Simulation summary

We ran HSE06 hybrid DFT on the (11-20) CsMnInCl6 surface (space group P312, no. 149) (d_slab = 6.5 Å) and found that its calculated E_gap is 4.18 eV.
We ran r²SCAN+D3(BJ) on the (10-10) Sc4RhPd2Ag surface (space group R-3m, no. 166) (d_slab = 4.0 Å) and found that its calculated E_gap is 0.00 eV.
We ran HSE06 hybrid DFT on MgHg2Te3 (space group Imm2, no. 44) (remark: doubtful: two programs disagree under PBEsol) and found that its calculated E_gap is 0.94 eV.
We ran HSE06 hybrid DFT on Cd2SnGePSb3 (space group P1) and found that its calculated E_gap is 0.32 eV.
We ran HSE06 hybrid DFT on the (010) CaRhZn surface (space group Pnma, no. 62) (d_slab = 6.6 Å) and found that its calculated E_gap is 0.00 eV.
We ran DFT-LDA on YSc4 (space group I4/m, no. 87) and found that its calculated E_gap is 0.00 eV.
When the (110) MnFe4Ni5 surface (space group P4/m, no. 83) (d_slab = 11.7 Å) is calculated with r²SCAN+rVV10, the calculated E_gap is 0.00 eV.
When K2TlCl3 (space group Immm, no. 71) is calculated with N12-SX, the calculated E_gap is 4.97 eV.
We ran DFT-LDA on Hf4Pd (space group I4/mmm, no. 139) and found that its calculated E_gap is 0.00 eV.
When the (010) sodium peroxide surface (space group Immm, no. 71) (d_slab = 14.5 Å) is calculated with HISS, the calculated E_gap is 3.85 eV.
We ran HSE06 hybrid DFT on Ni2Cu3Al5 (space group Cm, no. 8) and found that its calculated E_gap is 0.00 eV.
We ran DFT (PBEsol) on the (11-20) SrRhF6 surface (space group R-3m, no. 166) (d_slab = 3.6 Å) and found that its calculated E_gap is 0.00 eV.